First-principles data

| formula | system | functional | remark | min. O-Ga bond distance [Å] | d_max(O–Ga) [Å] | substrate–adsorbate bond distance d(O–Ga) [Å] |
|---|---|---|---|---|---|---|
| bare β-Ga₂O₃ (010) surface | surface O atom (bonded to 2 Ga, and to Ga of the adsorbate; level with the adsorbate-free surface's top heavy atom) beside reacted GaMe3 (split into C2H6Ga (on O) and CH3 (on Ga)), surface coverage 0.73 nm⁻² | r²SCAN+rVV10 | the surface is metastable, as it has a lower form; other products may be lower | 1.87 | 1.91 | 1.92 |